Computed values

an adlayer of Al(CH3) on Al-terminated Al3Ti(110), 1.4 nm² cell
functional: RPBE//rev-vdW-DF2
remark: not checked against measurements; at best metastable in rev-vdW-DF2
average formation energy per adsorbate with respect to solid Al, CH<sub>4</sub> gas and H<sub>2</sub> gas, 12.1 adsorbates/nm²: 1.28 eV
average formation energy per adsorbate with respect to solid Al, CH<sub>4</sub> gas and H<sub>2</sub> gas, 12.9 adsorbates/nm²: 1.42 eV

AlMe3 adsorbed on fluorinated wurtzite ZnO(0001), with 5.6 bridging F per nm², coverage 0.92 per nm², intact
functional: HSE06-D3//r2SCAN+rVV10
remark: not checked against measurements; the slab has an unscreened polarization field; counts from the monomer, though the vapour can be largely dimers; at best metastable, as a reacted form is lower in r2SCAN+rVV10; a bond of the surface opens
adsorption energy (negative if bound): -1.95 eV